DFT results

When CuPbF₆ (space group R-3) is calculated with PBEsol+DMFT, the maximum dynamically screened moment of a d shell in the paramagnetic state is 0.945 Bohr magnetons and the maximum equal-time d-shell moment is 0.983 Bohr magnetons.

We ran PBEsol on Co_Ni[0] in Y₂CoNiB₂N₂ (space group P-4m2) (relative to the pure elements, supercell of 32 atoms) and found that its energy of formation is -0.08 eV.

When V_Ni[0] in Ir₃Ni (space group Pmmm) (32 atoms per supercell) is calculated with HSE06, the average DOS within approximately ±0.4 eV of the Fermi level is 0.799 states/eV per atom.

When the SrGaAlSe₄(101) surface (space group P4/nbm) (7.2 Å slab) is calculated with PBEsol, the VBM depth below vacuum is 5.67 eV.

We ran LDA on Na₂CdBrCl₃ (space group Amm2) and found that its formation energy from the elements is -1.64 eV/atom.

When the Cd₂OSe(100) surface (space group Cmc2₁) (9.3 Å slab) is calculated with r2SCAN+D3(BJ)-ATM, the VBM depth below vacuum is 5.70 eV.

We ran r2SCAN on Ta2IrNi8 (space group C2/m) and found that its cell volume per atom is 12.0 Å³ per atom.

We ran r2SCAN+rVV10 on a (110) slab of TiRu (~9 Å thick, outermost Ti replaced by Ta) and found that its average DOS within approximately ±0.2 eV of the Fermi level is 0.522 states/eV per atom.

When the ordered Mg₀.₄Cd₀.₆S(11-20) surface (space group R-3m) (5.6 Å slab) is calculated with HISS, the EA is 4.61 eV.

When Sn_Al in HfRuCoAl (space group F-43m) (substitution level 1/8) is calculated with HSE06, the substitutional energy is 1.46 eV.

When P substituting for S (site 3 of 3) in Ag3TeS3 (space group P21/m) (1 in 12) is calculated with HSE06, the average DOS within approximately ±0.4 eV of the Fermi level is 0.128 states/eV per atom.

When AlSi₆CGe₆ (space group P1) (long dopant–dopant distance) is calculated with PBEsol (remark: doubtful), the pair interaction energy (negative = attractive) is -0.089 eV.

We ran MACE-MPA-0 (machine-learned potential) on PdPtSe₄ (space group P2₁/c) and found that its bulk modulus is 80 GPa.

We ran SevenNet-l3i5 (machine-learned potential) on Li_Sn in RhSn₂ (space group I4/mcm) (substitution level 1/16) and found that its substitutional energy is -0.67 eV.

We ran r2SCAN+SOC on V_La[0] in LaRu₂GeSi (space group I4mm) (25 atoms per supercell) and found that its average DOS within approximately ±0.4 eV of the Fermi level is 0.468 states/eV per atom.

We ran HSE06 on a neutral In vacancy (site 4 of 6) in In6GaPAs6 (space group P1) (42-atom cell) (remark: doubtful: a hybrid seldom loses a moment, so this one has probably kept a false state from its start) and found that its calculated energy gap between occupied and unoccupied states is 0.000 eV, its total spin moment per cell is 0.000 Bohr magnetons and its maximum site-projected spin moment is 0.507 Bohr magnetons.